DFT results

formula; space group; case; method; remark; change of the cell's net moment with one H atom added [μB]
TiHf2MgN4; P4/mmm, #123; H at an interstitial site; OFR2; -; 0.00
TbNiB; P4/nmm; interstitial H; DFT-r2SCAN; 4f moments left out; -0.13
silver indium ditelluride (AgInTe2); P-4m2, #115; H at an interstitial site; r2SCAN+rVV10; -; 0.00
Zn3Pt4Ge4; R-3m, #166; H at an interstitial site; DFT-r2SCAN; -; 0.00